First-principles data

formula & case & method & remark & result \\
\hline
α-cristobalite SiO2(101) with 4.9 single silanols per nm² & reaction Zn-O-H* + GaMe3 → Zn-O-GaMe2* + CH4 (next cycle's ligand exchange; following O-H* + ZnMe2 → O-ZnMe* + CH4 and then O-ZnMe* + H2O → O-Zn(OH)* + CH4; the grafted Zn is bonded to one O and one OH of the surface), 1.63 nm² cell & r²SCAN+rVV10 & charges from the smooth valence density & Bader charge of the reacting O atom at the transition state -1.25 e; Bader charge of the reacting H atom at the transition state 0.46 e; Bader charge of the reacting Ga atom at the transition state 1.39 e; Bader charge of the reacting C atom at the transition state -0.41 e \\
fluorinated rutile GeO2(110), with 5.6 terminal F and 5.6 bridging F per nm² & etch step *GeF + *O + HF(g) + HF(g) → *GeF-F + *O-H + HF(g) (HF splitting its H-F bond over GeF and O, with a second HF as the proton's relay), 1.07 nm² cell & r²SCAN+rVV10 & other bonds change too; sensitive to the slab's thickness; charges from the smooth valence density & Bader charge of the reacting O atom at the transition state -1.26 e; Bader charge of the reacting Ge atom at the transition state 2.56 e \\